First-principles data

[HSE06-D3(BJ)//r2SCAN+rVV10] amorphous HfO2 surface bearing 6.7 OH groups per nm², reaction O-H* + InCp → O-In* + CpH (InCp = (cyclopentadienyl)indium), supercell area of 1.19 nm² (remark: not checked against measurements; one patch of a glass that a learned potential made): ΔE, separated reactants → adsorbed products = -0.69 eV, ΔE_rxn (separated reactants → separated products) = -0.17 eV, E_des of the gaseous product = 0.52 eV
[transition-state theory on ωB97M-V//r2SCAN+rVV10] amorphous SiO2 with 4.1 OH per nm², HfCl4 adsorbed on a full inhibitor layer of (dimethylamino)dimethyl(3,3,3-trifluoropropyl)silane (bound by SiMe2(C2H4CF3)(NMe2) + H* → SiC5H10F3* + C2H7N; 2.1 per nm²), 1.45 nm² cell (remark: not checked against measurements; one patch of a glass that a learned potential made; the slab has a lower form; with estimated vibrations): activation energy for molecular desorption from the Arrhenius equation at 250 °C = 0.81 eV, lg(k_des/s⁻¹), molecular desorption, T = 150 °C = 7.6, lg(k_des/s⁻¹), molecular desorption, T = 250 °C = 9.5, lg(k_des/s⁻¹), molecular desorption, T = 350 °C = 10.7
[transition-state theory on rev-vdW-DF2//r2SCAN+rVV10] clean TiN (100) facet, tricarbonyl(trimethylenemethane)ruthenium adsorbed on a full inhibitor layer of diethyl disulfide (bound by Et2S2 → 2 C2H5S*; 2.8 per nm²), less one molecule per cell,, supercell area of 1.78 nm² (remark: not checked against measurements; with estimated vibrations): activation energy for molecular desorption from the Arrhenius equation at 250 °C = 0.59 eV, lg(k_des/s⁻¹), molecular desorption, T = 150 °C = 10.4, lg(k_des/s⁻¹), molecular desorption, T = 250 °C = 11.8, lg(k_des/s⁻¹), molecular desorption, T = 350 °C = 12.7
[transition-state theory on r2SCAN+rVV10] Cu(100) (clean surface), HfCl4 adsorbed on a full inhibitor layer of (dimethylamino)trimethylsilane (bound by SiMe3(NMe2) → SiC5H14N* + ½ H2; 2.0 per nm²), supercell area of 1.01 nm² (remark: not checked against measurements; it binds more strongly between the inhibitors; rates may be too high at low temperature; with estimated vibrations): log10 of the pre-exponential factor for molecular desorption in s⁻¹ at 250 °C = 16.6
[r2SCAN+rVV10] Ru(0001) (clean surface), reaction RuO4 → RuO3* + O* at a full inhibitor layer of 1-octanethiol (bound by OctSH → C8H17S* + ½ H2; 5.7 per nm²), less one molecule per cell,, supercell area of 1.57 nm² (remark: not checked against measurements; from a constrained structure, not a true saddle; the reference layer relaxed to a lower form): apparent barrier (transition state vs. separated reactants) = -4.28 eV, ΔE‡ shift of the TS level by the inhibitor (inhibited − uninhibited, best site on each) = 0.99 eV
[transition-state theory on optB88-vdW//r2SCAN+rVV10] W(110) with a (2×1) array of threefold-coordinated O adatoms at a coverage of 0.5 ML, reaction RuCp2 → Ru(C5H5)* + C5H5* (RuCp2 = bis(cyclopentadienyl)ruthenium), supercell area 1.13 nm², p_gas = 10 Pa (remark: r2SCAN+rVV10 missed its lab check on sticking probabilities; a lower path may exist; the saddle may be that of another motion; with estimated vibrations): log10 of the surface reaction rate constant relative to the adsorbed state, k in s⁻¹, T = 250 °C = -1.6